* atomic Cl adsorbed on Mo(110), with half a layer of O in threefold hollows (2×1), areal density of adsorbates: 0.89 nm⁻²: vdW-DF2 (remark: not checked against measurements) adsorption energy E_ads (negative = exothermic) -3.25 eV, E_ads (vs. ½ Cl2) -2.11 eV
* Br2 on an a-HfO2 surface with an OH density of 6.7 nm⁻², coverage 0.84 × 10¹⁴ cm⁻², molecular state: r2SCAN+rVV10 (remark: not checked against measurements; one small patch, and a learned potential made the glass) adsorption energy E_ads (negative = exothermic) -0.84 eV
* HNMe2 adsorbed on amorphous Al2O3 with 7.2 F per nm², coverage 0.90 per nm², intact: HSE06-D3//r2SCAN+rVV10 (remark: not checked against measurements; one small patch, and a learned potential made the glass; the surface is metastable, as it has a lower form) adsorption energy E_ads (negative = exothermic) -2.03 eV
* SiH3(NMe2) adsorbed on Si(100)-(2×1), with one OH and one H on each dimer, and every OH on the same side of the row, coverage 0.85 × 10¹⁴ cm⁻², molecular state: rev-vdW-DF2//r2SCAN+rVV10 (remark: not checked against measurements) adsorption energy E_ads (negative = exothermic) -0.62 eV
* MeOH adsorbed on dried amorphous SiO2, with strained, exposed Si and 1.4 free OH per nm², coverage 0.69 × 10¹⁴ cm⁻², molecular state: HSE06-D3//r2SCAN+rVV10 (remark: the same calculation in r2SCAN+rVV10 missed its lab check; one small patch, and a learned potential made the glass; the surface is metastable, as it has a lower form) adsorption energy E_ads (negative = exothermic) -1.24 eV
* cyclo[CH(SiI3)CHCHCHCH] adsorbed on Si-terminated tetragonal MoSi2(112): optB88-vdW//rev-vdW-DF2 (remark: the same calculation in rev-vdW-DF2 missed its lab check) E_ads (negative if bound) -2.23 eV, formation energy ΔEf with respect to gaseous HI, SiH4, CH4 and H2 1.48 eV
* CO2 on Ir(211): rev-vdW-DF2 (remark: this method missed its lab check) E_ads (negative if bound) -0.62 eV, formation energy w.r.t. H2O(g) + CH4(g) + H2(g) 1.36 eV
* pyridine adsorbed on TiN(111), with a full layer of O in the places of the next N, and H on one O in three, coverage 1.08 × 10¹⁴ cm⁻², molecular state: vdW-DF2 (remark: not checked against measurements; an idealized termination) adsorption energy E_ads (negative = exothermic) -0.72 eV